Simulation summary

According to r2SCAN molecular dynamics, the recoil ejection of Hf from the surface of clean (-111) surface of monoclinic HfO₂ (17.38 eV Hf recoil perpendicular to and away from the surface, site 0.91 Å below the outermost atom, 6 Hf–O surface bonds, cell area 1.31 nm², 0 K, one run) has a m(Hf) within the atomic spheres at t = 13.65 fs of 0.00 μB, a m(Hf) within the atomic spheres at t = 25.26 fs of 0.00 μB, a m(Hf) within the atomic spheres at t = 41.1 fs of 0.00 μB, a m(Hf) within the atomic spheres at t = 58.99 fs of 0.00 μB, a m(Hf) within the atomic spheres at t = 78.66 fs of 0.00 μB and a m(Hf) within the atomic spheres at t = 108.3 fs of 0.00 μB.